{"compound": "α-ZrSi", "space_group": "Pnma", "method": "DFT (r2SCAN)", "volume-specific absorption cross-section σ_abs/V of a small sphere in H₂O (400–700 nm) [μm²/μm³]": 14, "volume-specific absorption cross-section σ_abs/V of a small sphere in H₂O (700–1350 nm) [μm²/μm³]": 4.9}
{"compound": "tetragonal LaAg2Al2", "space_group": "P4/nmm", "method": "DFT (r2SCAN)", "volume-specific absorption cross-section σ_abs/V of a small sphere in H₂O (400–700 nm) [μm²/μm³]": 26, "volume-specific absorption cross-section σ_abs/V of a small sphere in H₂O (700–1350 nm) [μm²/μm³]": 6.8}
{"compound": "tetragonal La2RuIr3Ga4", "space_group": "P-4m2", "method": "DFT (r2SCAN)", "volume-specific absorption cross-section σ_abs/V of a small sphere in H₂O (400–700 nm) [μm²/μm³]": 15, "volume-specific absorption cross-section σ_abs/V of a small sphere in H₂O (700–1350 nm) [μm²/μm³]": 4.2}
{"compound": "tetragonal HfRuPt2", "space_group": "P4/mmm", "method": "DFT (r2SCAN)", "volume-specific absorption cross-section σ_abs/V of a small sphere in H₂O (400–700 nm) [μm²/μm³]": 9.0, "volume-specific absorption cross-section σ_abs/V of a small sphere in H₂O (700–1350 nm) [μm²/μm³]": 4.8}